compound; space group; case; functional; result
tetragonal HfPt7; No. 139; (100) face, slab thickness = 5.9 Å; hybrid DFT (HSE06); work function 5.2 eV
monoclinic SnTi3O7; No. 11; Ge at the Sn position, 1 of 4 replaced; hybrid DFT (HSE06); "calculated widest DOS gap near the Fermi level EF 2.688 eV; calculated electronic gap between occupied and empty levels 2.688 eV"
orthorhombic ScHf3Pt2; No. 26; -; r2SCAN+SOC; N(E) within ~0.4 eV of EF 0.516 states/eV per atom
La2Ni3RhGe4; C222; -; GAM; N(E) within ~0.4 eV of EF 0.676 states/eV per atom